{"formula": "clean TiN(100)", "case": "O atom (bonded to Mo, and to Ti of the surface) of intact adsorbed MoOCl4, areal coverage of 0.86 per square nanometer", "xc": "r2SCAN ΔSCF on r2SCAN+rVV10 geometries", "remark": "not checked against measurements; partly dissociated, with a bond stretched by over 18%; may be in another magnetic state; may include a change of magnetic state", "ΔBE(O 1s) vs. O bonded to Mo in MoOCl4(g) (adsorbate-free surface work function Φ added) [eV]": -7.41, "electronic relaxation part of the work-function-corrected oxygen 1s XPS shift vs. O attached to Mo in MoOCl4 vapour (Φ of the adsorbate-free surface added) [eV]": -2.98}